AgNi2RuO6 in R3; r2SCAN+U; bulk modulus: 171 GPa